Simulation summary

Mg-doped polar orthorhombic HfO2 (Pca2₁) with Mg on 3.12% of cation sites and charge-compensating vacancies on 1.56% of O sites, -3% biaxially strained (111) film, disorder represented by a single Hf31MgO63 SQS, concerted polarization flip via Pbcm as the oxygens pass between cations from one side of their plane to the other by r2SCAN+rVV10 (remark: not checked against measurements) => switching barrier 136.4 meV per formula unit, energy of the reversed state relative to the start, with the dopants left in place 1.0 meV per formula unit, spontaneous polarization (half the charge switched along c) 65.2 μC/cm², spontaneous polarization (normal to the film) 39.4 μC/cm²
wurtzite-structure Ga0.75Sc0.25N with 25% of its cation sites occupied by Al, zero stress, one Ga24Sc12Al12N48 SQS supercell, best unconstrained minimum-energy path found for switching 48 f.u. by LDA (remark: not checked against measurements) => switching barrier 83.7 meV per formula unit
Ni-doped polar orthorhombic HfO2 (Pca2₁) with Ni on 9.38% of cation sites and charge-compensating vacancies on 4.69% of O sites, zero pressure, single Hf29Ni3O61 SQS realization, uniform (no nucleation or domain walls) switching via Pbcm with through-plane O displacement past the cations by r2SCAN (remark: not checked against measurements) => switching barrier 177.6 meV per formula unit, energy of the reversed state relative to the start, with the dopants left in place 44.5 meV per formula unit, spontaneous polarization (half the charge switched along c) 72.3 μC/cm²
aluminum- and silicon-doped Pca2_1 Hf0.5Zr0.5O2 with the two dopants on 6.25% and 3.12% of the cation sites respectively and 1.56% of the O sites vacant for charge compensation, zero stress, one Zr15Hf14Al2SiO63 SQS supercell, best unconstrained minimum-energy path found for switching 32 f.u. by LDA (remark: not checked against measurements; the polar phase is strongly distorted) => switching barrier 22.9 meV per formula unit
w-Al0.67Sc0.33N:(Be,O) with Be substituting 8.33% of cations and O substituting 8.33% of anions, zero stress, one Al28Sc16Be4N44O4 SQS supercell, best unconstrained minimum-energy path found for switching 48 f.u. by LDA (remark: not checked against measurements) => switching barrier 41.9 meV per formula unit
Sc-doped polar orthorhombic Hf0.5Zr0.5O2 (Pca2₁) with Sc on 6.25% of cation sites and charge-compensating vacancies on 1.56% of O sites, (001) thin film, in-plane biaxial strain -1%, one Hf15Zr15Sc2O63 quasirandom supercell, homogeneous ferroelectric switching along the polar/spacer layer-exchange path by LDA (remark: not checked against measurements) => switching barrier 49.4 meV per formula unit, energy of the reversed state relative to the start, with the dopants left in place 17.1 meV per formula unit, spontaneous polarization (half the charge switched along c) 54.8 μC/cm²
yttrium- and scandium-doped Pca2_1 Hf0.5Zr0.5O2 with the two dopants on 3.12% and 3.12% of the cation sites respectively and 1.56% of the O sites vacant for charge compensation, zero pressure, single Hf15Zr15YScO63 SQS realization, uniform (no nucleation or domain walls) switching via Pbcm with through-plane O displacement past the cations by r2SCAN+rVV10 (remark: not checked against measurements) => switching barrier 149.1 meV per formula unit, energy of the reversed state relative to the start, with the dopants left in place 3.6 meV per formula unit, spontaneous polarization (half the charge switched along c) 66.6 μC/cm²
Gd-doped polar orthorhombic Hf0.5Zr0.5O2 (Pca2₁) with Gd on 6.25% of cation sites and charge-compensating vacancies on 1.56% of O sites, film orientation (111), 0% biaxial strain, single quasi-random Hf15Zr15Gd2O63 supercell, lowest unconstrained path located for switching 32 formula units by PBEsol (remark: not checked against measurements) => switching barrier 37.7 meV per formula unit
wurtzite-structure GaN with 41.7% of its cation sites occupied by Lu, zero stress, one Ga28Lu20N48 SQS supercell, best unconstrained minimum-energy path found for switching 48 f.u. by LDA (remark: not checked against measurements) => switching barrier 68.0 meV per formula unit
wurtzite ZnO with Mg on 25% of the cation sites, stress-free, one quasi-random Zn36Mg12O48 cell, uniform polarization reversal through the layered hexagonal structure by r2SCAN+rVV10 (remark: not checked against measurements) => switching barrier 63.9 meV per formula unit, energy of the reversed state relative to the start, with the dopants left in place 0.0 meV per formula unit
Y-doped polar orthorhombic ZrO2 (Pca2₁) with Y on 6.25% of cation sites and charge-compensating vacancies on 1.56% of O sites, +1% biaxially strained (001) film, disorder represented by a single Zr30Y2O63 SQS, concerted polarization flip via Pbcm as the oxygens pass between cations from one side of their plane to the other by HSE06 on r2SCAN+rVV10 geometries (remark: not checked against measurements) => switching barrier 172.7 meV per formula unit
Ca-doped polar orthorhombic Hf0.5Zr0.5O2 (Pca2₁) with Ca on 3.12% of cation sites and charge-compensating vacancies on 1.56% of O sites, film orientation (001), +1% biaxial strain, single quasi-random Zr16Hf15CaO63 supercell, lowest unconstrained path located for switching 32 formula units by r2SCAN (remark: not checked against measurements; the path passes a structure below both polar states) => switching barrier 21.3 meV per formula unit
polar orthorhombic (Pca21) ZrO2 with Ge on 6.25% of the cation sites, with the dopants filling adjacent cation planes in turn, normal to the polar phase's c axis, stress-free, Zr30Ge2O64 cell, uniform polarization reversal with oxygen crossing the cation planes, through Pbcm by r2SCAN+rVV10 (remark: not checked against measurements) => switching barrier 147.0 meV per formula unit, energy of the reversed state relative to the start, with the dopants left in place 0.0 meV per formula unit, spontaneous polarization (half the charge switched along c) 78.1 μC/cm²
Sr-doped polar orthorhombic Hf0.5Zr0.5O2 (Pca2₁) with Sr on 3.12% of cation sites and charge-compensating vacancies on 1.56% of O sites, zero stress, one Zr16Hf15SrO63 SQS supercell, best unconstrained minimum-energy path found for switching 32 f.u. by PBEsol (remark: not checked against measurements) => switching barrier 42.3 meV per formula unit
wurtzite AlN with Ca on 8.33% of the cation sites and Si on 8.33% of the cation sites, (0001) film at 0% biaxial strain, one quasi-random Al40Ca4Si4N48 cell, lowest unconstrained path found for polarization reversal in 48 formula units by LDA (remark: not checked against measurements) => switching barrier 79.6 meV per formula unit
HfO2, polar orthorhombic Pca21 structure, O sublattice 1.56% vacant with no charge compensation, stress-free Hf32O63 supercell, uniform ferroelectric switching through the tetragonal phase by HSE06 on r2SCAN+rVV10 geometries (remark: not checked against measurements) => switching barrier 77.2 meV per formula unit